First-principles data

Cu₄Au₅Zn (space group P4/mmm, no. 123) | r²SCAN | mean interband ε2 from 800 to 2500 nm: 12
Hf6RhAs2 (space group P-62m) | r²SCAN | states at Fermi level with spin-orbit coupling: 0.54 per eV per atom
Cs₂Ho₂PuSe₆ (space group C2/m, no. 12) | r²SCAN+rVV10 | formation energy: -1.92 eV per atom
Zr₂Pd₉Ga (space group P4/mmm, no. 123) | r²SCAN | volume: 15.6 Å³ per atom
Nb₅MoMn₄ (space group P4/mmm, no. 123) | r²SCAN | resistivity times mean free path along worst axis: 17.8 ×10⁻¹⁶ Ω m²
Sm₄O₄Se₃ (space group Amm2, no. 38) | r²SCAN | mean Bader charge (Sm): 2.10 e | mean Bader charge (O): -1.40 e | mean Bader charge (Se): -0.93 e
Cu₆TeSe₂ (space group C2/c, no. 15) | r²SCAN shifted to the HSE06 gap | calculated onset above band gap: 0.39 eV | onset of direct absorption at 10 per μm: 1.44 eV | direct absorption at 589 nm: 39 per μm | efficiency of an ideal solar cell 0.5 μm thick by direct absorption: 13.2 %
MgV₂Ru₃ (space group P4/mmm, no. 123) | r²SCAN | bulk modulus: 196 GPa